Crystal, Symmetry, Case, Method, DOS within ~0.2 eV of EF [states/eV per atom]
CaBi2S4, I422, on the lattice of CaIn2S4, PBEsol, 0.125